Computed values

compound & symmetry & system & method & remark & result \\
\hline
Cu & Fm$\bar{3}$m, cubic & interstitial C paired with Mo substituting for Cu, periodic simulation cell of 108 sites & PBEsol on rescaled r²SCAN geometries & not checked against measurements; only an order of magnitude, with no vibrational entropy & log₁₀ K$_{pair}$ at 100 °C (dilute-limit equilibrium ratio of pair concentration to the product of isolated-solute concentrations, all per host atom) 17.4; log₁₀ K$_{pair}$ at 400 °C (dilute-limit equilibrium ratio of pair concentration to the product of isolated-solute concentrations, all per host atom) 10.0 \\
gaseous MoCl5(NH2Me) & - & - & PBE0-D3(BJ) & - & dipole moment 3.71 D; HOMO eigenvalue -7.32 eV; theoretical ε$_{LUMO}$ − ε$_{HOMO}$ 2.52 eV; E$_{ZPVE}$ 198.1 kJ/mol; S°_298 478 J/(mol K); calculated harmonic wavenumber of the strongest IR absorption band 379 cm⁻¹ \\
complex of one oxygen vacancy and 2 additional hydrogen atoms near the boundary between an amorphous Al$_2$O$_3$ film and bixbyite-phase In$_2$O$_3$(001) & - & at a depth of 1.9 Å in amorphous Al$_2$O$_3$ from interface 1 & DFT-r2SCAN & one site in one model; includes a wider rearrangement of the stack; a lower structure may be missing; the passivant doesn't stay bonded at the defect; not checked against measurements & passivation reaction energy E$_r$ w.r.t. molecular H$_2$, with the Fermi level midway between the VBM and CBM of In$_2$O$_3$ in the bixbyite structure (negative values exothermic) -1.92 eV \\
RhCl(CO)$_2$* + Al* → AlCl* + Rh(CO)$_2$* on RhAl(110) (mixed Al/Rh termination) & - & - & harmonic transition-state theory on rev-vdW-DF2 & this method missed its lab check on barriers; close to its periodic image, so may depend on the cell's size & log10 k$_{fwd}$ (s⁻¹ per site, unit coverages) at 200 °C 10.3; log10 k$_{fwd}$ (s⁻¹ per site, unit coverages) at 300 °C 10.9; log10 k$_{fwd}$ (s⁻¹ per site, unit coverages) at 400 °C 11.3; log10 of the reverse rate constant in s⁻¹ at 300 °C, per site at unit coverages -3.1 \\
abstraction reaction MoO$_2$I$_2$ + CH$_3$ → MoO$_2$I + CH$_3$I in the gas phase & - & - & transition-state theory with Eckart tunneling on PBE0-D3(BJ)//ωB97X-D3(BJ) & not checked against measurements; part of the path wasn't followed, so the barrier may be higher & base-10 logarithm of the limiting high-pressure rate constant k$_∞$ in cm³ molecule⁻¹ s⁻¹ at 100 °C -15.1; base-10 logarithm of the limiting high-pressure rate constant k$_∞$ in cm³ molecule⁻¹ s⁻¹ at 200 °C -13.9; base-10 logarithm of the limiting high-pressure rate constant k$_∞$ in cm³ molecule⁻¹ s⁻¹ at 300 °C -13.5; base-10 logarithm of the limiting high-pressure rate constant k$_∞$ in cm³ molecule⁻¹ s⁻¹ at 400 °C -13.3 \\
diamond cubic Si & Fd-3m & Au on Si's site next to interstitial C, charge 0, spin 3/2, about Cs symmetry, nucleus: Si with 3 Si at 2.38 to 2.39 Å and 1 Au at 2.53 Å, 5.66 Å from the atom with the most spin & DFT-HSE06 & a state with opposed spins is lower; the ground state is unsure; rough, as it's sensitive to the k-mesh; the isotropic part lacks core polarization & ²⁹Si A-tensor principal component of least magnitude -12.2 MHz; median-magnitude eigenvalue of A(²⁹Si) -12.7 MHz; ²⁹Si principal hyperfine coupling constant of largest magnitude -20.4 MHz \\
SiH$_2$N(C(CH$_3$)(NCH(CH$_3$)$_2$))(CH(CH$_3$)$_2$)* → SiHN(C(CH$_3$)(NCH(CH$_3$)$_2$))(CH(CH$_3$)$_2$)* + H* on the Co/Si-terminated CoSi(100) surface & - & - & RPBE//rev-vdW-DF2 & not checked against measurements & Δ$_r$E for separately adsorbed species 0.14 eV \\
bare CoSi2(111), ending in a Si-Co-Si trilayer & - & surface Si atom (bonded to 3 Co and Si, and to O of the adsorbate; 1.3 Å below the adsorbate-free surface's top heavy atom) beside adsorbed atomic O, coverage 0.91 per nm² & r²SCAN+rVV10 & a bond of the surface opens & smallest bond length d(Si–Co) 2.27 angstrom; Si-Co bond length (max) 2.34 angstrom; bonded Si–Si distance 2.53 angstrom; Si(surface)-O(adsorbate) bond distance 1.75 angstrom \\
bare C54-TiSi2(001) & - & Hf atom (bonded to 4 I, and to 2 Si and 2 Ti of the surface) of intact adsorbed HfI4, coverage 0.64 per nm² & PBEsol ΔSCF on r²SCAN+rVV10 geometries & not checked against measurements; the thin slab distorts; the surface is metastable, as it has a lower form; less sure for a transition metal in a compound & ΔE$_B$(Hf 4f7/2) relative to Hf bound to 4 I in HfI$_4$(g), with the adsorbate-free work function φ added to the Fermi-referenced E$_B$ -4.08 eV \\
oxygen vacancy in amorphous indium–gallium–zinc oxide (In:Ga:Zn atomic ratio 5:1:3) & - & 168-atom cell, configuration 2, Fermi energy at the conduction band edge, ½O$_2$ reference & HSE06 (relaxed in HSE06) & a learned potential made the glass; not checked against measurements; the highest saddle's energy is only estimated; corrected for the glass's own relaxation & formation energy of the most stable site plus percolation barrier for migration, charge +2 2.71 eV \\
underdense amorphous InGaZnO$_4$ of density 5.53 g/cm³ & - & In atom (bonded to 5 O and 1 H; to 6 O without the defect; 2.24 Å from the defect) at an O vacancy holding one H (charge +1; as H on metal; the missing O was bonded to 2 In, 1 Ga and 1 Zn; nearest metals Ga at 1.8 Å, In at 2.2 Å, In at 2.6 Å, Zn at 3.6 Å and Zn at 3.7 Å) & HSE06 on r²SCAN geometries & such values missed their lab check, which had only other elements; a learned potential made the glass; includes a lasting rearrangement of the glass & C_Q (e²qQ/h) of ¹¹⁵In 109 MHz \\
RuAl & Pm$\bar{3}$m, cubic & free-standing [100] nanowire (d = 0.58 nm), wire stoichiometry Al$_3$Ru$_3$, 6 atoms in the 1D unit cell & PBEsol on rescaled r²SCAN geometries & not checked against measurements & energy per atom relative to the bulk crystal at 0 K 1.673 eV/atom; energy relative to bulk, normalised to the nominal surface area (T = 0 K) 2.96 J m-2 \\
atomic I adsorbed on Si-terminated HfSi(210) (axes b < c < a) & - & - & optB88-vdW//rev-vdW-DF2 & the same calculation in rev-vdW-DF2 missed its lab check & adsorption energy ΔE$_{ads}$ (exothermic negative) -2.98 eV; ΔE$_f$ [HI(g)/H$_2$(g) reference] -1.90 eV \\
180° domain wall on the (11$\bar{2}$0) plane in wurtzite ZnO & - & armchair domain wall between opposite polarities, -4% biaxial strain transverse to the polar axis & r²SCAN+rVV10 & not checked against measurements; small changes of the gap are unreliable & theoretical energy gap (of a single domain, on the supercell's k-mesh) 1.15 eV; theoretical energy gap (with the walls, on the supercell's k-mesh) 1.15 eV; ΔE$_v$ (relative to single domain) 0.05 eV; conduction band minimum relative to that of a single domain 0.06 eV \\
amorphous SiO$_2$ film surface with an areal OH density of 4.1/nm² & - & reaction [C2F3O2]* + Hf(NMe2)4 → NMe2* + [C2F3O2]Hf(NMe2)3 (Hf(NMe2)4 = tetrakis(dimethylamido)hafnium) at a full inhibitor layer of CF3COOH (bound by CF3COOH + OH* → C2O2F3* + H2O; 3.4 per nm²), 1.45 nm² of surface per supercell & r²SCAN+rVV10 & not checked against measurements; one patch of a glass that a learned potential made; the separated products may be too high; the slab has a lower form & overall reaction energy, separated reactants to separated products -1.09 eV \\
hydroxylated m-ZrO$_2$($\bar{1}$11) with 4.5 bridging OH/nm² & - & H2 adsorbed on a full inhibitor layer of butanethiol (bound by BuSH + OH* → C4H9S* + H2O; 3.0 per nm²), 1.33 nm² of surface per supercell & r²SCAN+rVV10 & the reference surface relaxed to a lower form & shift in the slab cell's dipole moment caused by adsorption (positive end towards vacuum counted as positive) 0.01 e Å; ΔE$_{ZPE}$ of adsorption 0.12 eV; adsorption entropy from harmonic vibrational frequencies at 250 °C and 1 bar -104 J/(mol K) \\
aqueous complexation equilibrium SbCl$_2$(OH)$_2$⁻ + H⁺ + Cl⁻ = SbCl$_3$(OH)⁻ + H$_2$O & - & - & r²SCAN-D4/SMD//B3LYP-D4 with no outer waters and a literature proton hydration energy & not checked against measurements, and ωB97M-V/SMD's mean absolute error on binding constants is 8.1 log units & log10(K$_{eq}$) at T = 25 °C 8.6 \\
bare W(110) & - & reaction Hf(NMe2)4 → C8H23HfN4* + H* (by C-H scission; Hf(NMe2)4 = tetrakis(dimethylamido)hafnium) at a full inhibitor layer of methanesulfonic acid (bound by MeSO3H → CH3SO3* + ½ H2; 6.1 per nm²), 1.48 nm² cell & optB88-vdW//r²SCAN+rVV10 & not checked against measurements; an inhibitor lifts off the surface, over an unknown barrier; an unconfirmed saddle; includes a rearrangement of the surface; the inhibitors move aside, over an unknown barrier & transition-state energy relative to the separated reactants 0.24 eV; activation energy E$_a$ referenced to the adsorbed state 1.20 eV; increase in TS energy caused by the inhibitor, relative to the uninhibited surface, each at its best site 3.16 eV \\
a-Si$_3$N$_4$ with 4.3 NH$_2$/nm² and 4.3 NH/nm² & - & reaction N-H* + MoO2Br2 → N-MoOBr2(OH)*, 1.16 nm² of surface per supercell & optB88-vdW//r²SCAN+rVV10 & not checked against measurements; its edge-sharing tetrahedra may be unusually reactive; one patch of a glass that a learned potential made; the product is barely a minimum; the slab has a lower form & reaction energy from the separated reactants to the adsorbed products -0.76 eV \\
GaP & - & Ga-site vacancy paired with a P-site vacancy (VGa–VP), charge +2, spin 1, about Cs symmetry, nucleus: P with 4 Ga at 2.36 to 2.37 Å, 3.89 Å from the atom with the most spin, mean of 2 alike & PBEsol on HSE06 geometries & the isotropic part lacks core polarization; in a test radical the isotropic part was over 25% off the all-electron value & isotropic ³¹P hyperfine coupling constant 17.1 MHz; ³¹P anisotropic hyperfine coupling constant b (A∥ = a + 2b) 7.38 MHz \\
OSG (SiCOH) with a Si-CH$_2$-Si to Si-O-Si ratio of 1:3 (Si$_{32}$C$_{16}$O$_{48}$H$_{32}$ cell) & - & reaction Si-C + H2 → Si-H + H-C of one molecule with one Si-C bond, for one representative 1.88 Å Si–C bond, attacked Si coordinated by 2 O and 2 C, leaving C by 2 H and 2 Si, at 107°, 108° and 118° to the breaking bond & rev-vdW-DF2 on r²SCAN+rVV10 geometries & the same calculation in r2SCAN+rVV10 missed its lab check on reaction energies; the glass is a bond-switching model & net reaction energy E$_{rxn}$ (reference: molecule in vacuum and empty glass matrix, negative values favorable) 0.49 eV \\
2H-WS2 & P63/mmc & Cd on W's site & DD-RSH-CAM & - & zero-phonon transition energy for hole capture by the q = -2 defect 1.10 eV; lattice relaxation energy for hole capture by the -2 charge state 0.05 eV; E$_{em}$ (radiative h⁺ capture, initial charge -2) 1.05 eV; emission FWHM at 300 K for hole capture in charge state -2 0.12 eV \\
one Au atom on free-standing monolayer 1H-WSe2 with one W vacancy & - & - & r²SCAN+rVV10 & this method missed its lab check & binding strength at the deepest site, measured from the isolated atom (positive if bound) 3.90 eV; transition-state energy relative to the isolated atom, for passage through the sheet -3.65 eV; energy relative to bulk Au at its deepest site -0.08 eV; transition-state energy for passing through the sheet, relative to bulk Au 0.17 eV; energy relative to an adatom on the pristine sheet at its deepest site -2.95 eV; energy change from an adatom on the pristine sheet to the transition state for crossing the sheet -2.70 eV \\
gas-phase dissociative ionization e⁻ + InCl2(NMe2) → InCl2 + NMe2⁺ + 2 e⁻ & - & - & PBE0-D3(BJ)//ωB97X-D3(BJ) & not checked against measurements; a ground state's spin is unsure; the ion is taken intact, though it has a lower isomer & thermochemical threshold E$_{th}$(0 K) 10.89 eV \\
the gas-phase dissociation Pt(CO)2(NH3)⁺ → Pt(CO)2 + NH3⁺ & - & - & ωB97M-V//ωB97X-D3(BJ) & not checked against measurements & dissociation energy at 0 K 3.27 eV \\
gas-phase dissociative electron attachment e⁻ + AlMe2(OSiH3) → AlMe2 + SiH3O⁻ & - & - & CCSD(T)//ωB97X-D3(BJ) & not checked against measurements & thermochemical threshold E$_{th}$(0 K) 2.74 eV \\
2H-WSe$_2$ & - & Au-for-W substitution (AuW) & DD-RSH-CAM & spin-orbit coupling matters here, and is left out; less sure for a partly filled d or f shell & ε(1+/0) − E$_v$ 0.25 eV; E$_c$ − ε(1+/0) 1.26 eV; ε(0/1-) − E$_v$ 0.87 eV; E$_c$ − ε(0/1-) 0.64 eV \\
hcp Ru(0001) / one sheet of graphene / CsCl-type NiAl(110) junction & - & from the bottom layer upward, supercells of 15:18:8 surface cells, maximum applied strain 2.6%, layer-to-layer rotations of 18° then 19° in the close-packed rows, zigzag rows for the sheet & LAK + Landauer transport & the same calculation in r2SCAN missed its lab check on sharp joins of pure metals; an idealized interface; a lower structure may exist & specific resistance (resistance × area) 7.37 fΩ m²; ⟨R⟩ for electrons impinging from the bottom Ru lead 92.8 %; R̄ for electrons incident from the upper NiAl 88.0 %; ballistic Landauer conductance per unit area 0.1228 ×10¹⁵ S/m² \\
amorphous In-Ga-Zn oxide (In:Ga:Zn = 3:1:1) & - & O atom (bonded to 3 In; 2.94 Å from the defect) at an O vacancy holding one H (charge +1; as H on metal; the missing O was bonded to 1 In and 3 Zn; nearest metals Zn at 2.0 Å, Zn at 2.1 Å, Zn at 2.4 Å, In at 2.5 Å and In at 3.0 Å) & DFT-r2SCAN & not checked against measurements; a learned potential made the glass; without the cell's charged background, about 0.2 eV higher per unit of positive charge; with the core hole its sign may differ & initial-state O 1s core-level binding energy shift relative to the O average in the defect-free film -0.37 eV; initial-state chemical shift of the O 1s XPS binding energy from the same atom's defect-free value -0.10 eV \\
aqueous acid attack by H$_3$O⁺ on cluster-modeled GaSb (GaCl$_2$(H$_2$O)-SbH$_2$) with hydrolytic Ga-Sb bond rupture & - & 3 extra explicit H2O, [etchant] = 1 M, hydrolysis pathway & PBE0-D3(BJ)/SMD//B3LYP-D4 & this method missed its lab check; the change with temperature is unreliable; the metal has fewer neighbors than in many solids, so may react far more easily than its film; the metal may hold too few waters; ωB97M-V's barriers on metals are below measured ones & log10(k$_{Eyring}$/s⁻¹) per bond at 80 °C with 1 mol/L etchant -0.3; log10(k$_{Eyring}$/s⁻¹) per bond at 160 °C with 1 mol/L etchant 0.3 \\
isolated slab with 6 metal-atom layers built from bulk P42/nmc Hf$_{0.5}$Zr$_{0.5}$O$_2$ in the (001) orientation & - & indexed on a 3.6 × 3.6 × 5.2 Å cell, Hf and Zr in alternate planes, at +3% biaxial strain, bare, held to its symmetry & PBEsol on r²SCAN+rVV10 geometries & not checked against measurements & total energy of the uncleaved crystal at matching strain relative to that of undeformed monoclinic bulk (space group P21/c) 219.0 meV per cation \\
Zr$_5$Si$_4$ & P4$_1$2$_1$2, tetragonal & - & r²SCAN+rVV10//rev-vdW-DF2 & not checked against measurements & Δ$_f$G at T = 200 °C within the harmonic approximation -0.959 eV/atom; Δ$_f$G at T = 300 °C within the harmonic approximation -0.954 eV/atom; Δ$_f$G at T = 400 °C within the harmonic approximation -0.950 eV/atom \\